Cd₂PtCa (space group Pnma) by DFT-r2SCAN → bulk modulus B 74 GPa